Simulation summary

Crystal, Space group, Case, Theory, Remark, Result
Bi2Sb2Se3Te3, -, sheet, DFT-PBE, -, ionization energy 5.4 eV
chalcopyrite magnesium silicon arsenide, -, -, DFT-PBEsol, -, bulk modulus 63 GPa
Sn₂PtS₄Se₂, "P3m1, #156", "antimony incorporated on the selenium sublattice (Sb_{Se}) (next to 3 Pt), doped with 12.5% antimony", PBE+D3(BJ), "doubtful: the moment doesn't fit the electron count, so bands are partly filled on this k-mesh", net spin moment of the cell 0.787 μB; largest spin moment on one atom 0.116 μB
ordered ZrPtSi₀.₅Ge₁.₅, "Pmm2, #25", -, DFT (LDA), -, formation energy -0.7 eV/atom
ordered Ge₀.₂₅Si₀.₇₅O₂, "Immm, #71", "aluminum incorporated on the germanium sublattice (Al_{Ge}), substitution level 1/4", DFT-PBEsol, -, calculated widest gap near the Fermi level 4.084 eV; calculated gap between filled and empty levels 0.000 eV
ordered Ge₀.₂₅Si₀.₇₅(112̄0) surface, "P3m1, #156", 3.9 Å film with H-terminated surfaces, DFT-PBE, -, electron affinity 2.5 eV
TaNbN, "P31m, #157", "carbon incorporated on the nitrogen sublattice (C_{N}) (site 2 of 2), substitution level 1/9", DFT-r2SCAN, -, density of states within about 0.4 eV of the Fermi level 0.349 states/eV per atom
ScInYN₃, "P3̄m1, #164", "carbon incorporated on the nitrogen sublattice (C_{N}) (next to 6 In), doped with 5.56% carbon", WC, "doubtful: the moment doesn't fit the electron count, so bands are partly filled on this k-mesh", net spin moment of the cell 0.878 μB; largest spin moment on one atom 0.346 μB